compound, symmetry, system, theory, remark, result
ordered YSc₀.₅In₀.₅N₂, "P2/m, #10", -, DFT (PBE), -, hole effective mass m_h* harmonically averaged over directions 0.412 m0
LuScTa2O8, P2, -0.75% biaxial strain in the (001) plane, DFT (PBEsol), doubtful, hole effective mass m_h* harmonically averaged over directions 3.123 m0
Y2CdP2Br2, R3m, -, DFT (r2SCAN), doubtful, hole effective mass m_h* harmonically averaged over directions 1.505 m0
AlGa₂O₆Sc, "R3, #146", -, DFT (PBEsol), doubtful, hole effective mass m_h* harmonically averaged over directions 1.886 m0
ordered W₀.₅Mo₀.₅SSe, "P6̄m2, #187", -, GFN1-xTB (tight binding), -, hole effective mass m_h* harmonically averaged over directions 1.049 m0; shear modulus (VRH average) 29.86 GPa; Hill Young's modulus E_H 75.61 GPa; c11 166.6 GPa; c12 31.82 GPa
Pb₃SeTe₄Zn₂, "C2/m, #12", -, mBJ, -, hole effective mass m_h* harmonically averaged over directions 0.559 m0
ordered Ge₀.₉Si₀.₁, "I4̄m2, #119", -, DFT (LDA), doubtful: the gap is so narrow that the bands may be inverted, hole effective mass m_h* harmonically averaged over directions 0.049 m0
ordered Sc₀.₅Al₀.₅N, "R3̄m, #166", -1% biaxial strain in the (11-20) plane, DFT (PBE), -, hole effective mass m_h* harmonically averaged over directions 0.479 m0; ΔE vs. the undeformed cell 3.356 meV/atom; mean in-plane normal stress in the tension-positive convention -5.258 GPa
Al₂BN₃, "P6₃mc, #186", -, DFT (LDA), -, hole effective mass m_h* harmonically averaged over directions 0.796 m0
cubic calcium stannate, -, -, vdW-DF, doubtful, hole effective mass m_h* harmonically averaged over directions 1.129 m0
Bi₂FeO₆Sc, "R3, #146", +1.2% uniaxial strain along [0001], DFT (PBEsol), doubtful, hole effective mass m_h* harmonically averaged over directions 3.042 m0
La5LuO9, R3, -, rSCAN, doubtful, hole effective mass m_h* harmonically averaged over directions 2.323 m0